Calculations on Ca2LaYIr2Zn2 in No. 5 with SevenNet-l3i5 (machine-learned potential) yield a bulk modulus of 62 GPa.
Calculations on Ti3Rh6Fe2Co in No. 12 with PET-OMat-S (machine-learned potential) yield a bulk modulus of 152 GPa.
Calculations on Y6Mg3ZnGa2 in Cm with DFT-r2SCAN yield a bulk modulus of 55 GPa.
Calculations on MnIr2Al4 in No. 166 with MACE-MPA-0 (machine-learned potential) yield a bulk modulus of 158 GPa.
With DFT-PBEsol, we obtain for LaYRhCu in No. 216 a bulk modulus of 87 GPa.
Calculations on Cs4CuAgAs2 in No. 12 with DFT-HSE06 yield a bulk modulus of 17 GPa.
With DFT-PBEsol, we obtain for RuRhCrFeP4 in No. 6 a bulk modulus of 218 GPa.
With DFT-PBEsol, we obtain for V14PdIr in No. 221 a bulk modulus of 218 GPa.
With rev-vdW-DF2, we obtain for In2TeS in No. 8 a bulk modulus of 25 GPa.
With rigid-ion Morse (force field), we obtain for BaSr5ZrO8 in No. 71 a bulk modulus of 68 GPa.
Calculations on CuAl2PSe2 in No. 22 with DFT-r2SCAN yield a bulk modulus of 79 GPa.
With SevenNet-0 (machine-learned potential), we obtain for AgZn2GaO4 in No. 121 a bulk modulus of 118 GPa.
With MACE-MPA-0 (machine-learned potential), we obtain for KGaPH in P3m1 a bulk modulus of 39 GPa.
Calculations on Hf2Ni3CuAl2 in No. 156 with PET-OMat-S (machine-learned potential) yield a bulk modulus of 145 GPa.
Calculations on LaMnTiGe2 in No. 119 with MACE-MPA-0 (machine-learned potential) yield a bulk modulus of 85 GPa.
With DFT-PBEsol, we obtain for IrWO5 in No. 38 a bulk modulus of 225 GPa.
Calculations on Ca2AuO2Cl in R-3m with HISS yield a bulk modulus of 66 GPa.
Calculations on LaPrNi4In2 in No. 12 with MACE-MPA-0 (machine-learned potential) yield a bulk modulus of 71 GPa.
Calculations on AgHg2AlS4 in No. 40 with PET-OMat-S (machine-learned potential) yield a bulk modulus of 44 GPa.
With MACE-MPA-0 (machine-learned potential), we obtain for Cs3PtO4 in No. 139 a bulk modulus of 33 GPa.
With DFT-HSE06, we obtain for Sc2CuAl in No. 123 a bulk modulus of 85 GPa.
Calculations on Cu2SiO3 in Cmc21 with DFT-PBEsol (remark: doubtful: it relaxed to a cell whose proportions differ from the given one's by over 8%) yield a bulk modulus of 66 GPa.
Calculations on Zr2N2O in No. 139 with DFT-PBEsol yield a bulk modulus of 157 GPa.
Calculations on Zn3PbSe4 in Pm-3m with HISS yield a bulk modulus of 70 GPa.